formula & case & theory & remark & result \\
\hline
a-In-Ga-O (cation ratio In:Ga = 1:1) & O atom (bonded to 2 In and 1 Ga at 1.88 to 2.18 Å), defect-free, quenched sample 6 & LAK on r2SCAN geometries & such values missed their lab check; a learned potential made the glass & ¹⁷O quadrupolar coupling constant C_Q 2.67 MHz \\
amorphous InGaZnO_x (In/Ga/Zn molar ratio 1/4/1) & O atom (of a hydroxyl; neighbours Ga at 1.91 Å (which has 4 O), Ga at 1.98 Å (4 O); H at 0.988 Å; 0.99 Å from the defect) at interstitial H (charge -1; as a hydroxyl; nearest metals Ga at 2.5 Å, Ga at 2.5 Å, Ga at 2.7 Å, Ga at 2.9 Å and Zn at 2.9 Å) & HSE06 on r2SCAN geometries & such values missed their lab check; a learned potential made the glass; metals trap two of the electrons, and in HSE06 such forms are almost never as stable as charge +1; includes a lasting rearrangement of the glass & ¹⁷O quadrupolar coupling constant C_Q 7.27 MHz; asymmetry parameter η of the electric field gradient tensor 0.52 \\
amorphous InGaZnO_x (In/Ga/Zn molar ratio 2/3/1) & O atom (bonded to 3 In and 1 Zn; 2.68 Å from the defect) at interstitial H (charge -1; as H on metal; nearest metals In at 1.8 Å, Ga at 1.9 Å, In at 2.5 Å, Zn at 2.6 Å and In at 3.2 Å) & LAK on r2SCAN geometries & such values missed their lab check; a learned potential made the glass; usually not the lowest form at this charge & ¹⁷O quadrupolar coupling constant C_Q -1.85 MHz \\
a-In-Ga-O (cation ratio In:Ga = 1:5) & O atom (bonded to 3 Ga; 2.82 Å from the defect) at an O vacancy (charge +2; the missing O was bonded to 3 Ga; nearest metals Ga at 2.0 Å, Ga at 2.0 Å, Ga at 2.3 Å, Ga at 2.8 Å and Ga at 3.0 Å) & LAK on r2SCAN geometries & such values missed their lab check; a learned potential made the glass & ¹⁷O quadrupolar coupling constant C_Q 4.45 MHz \\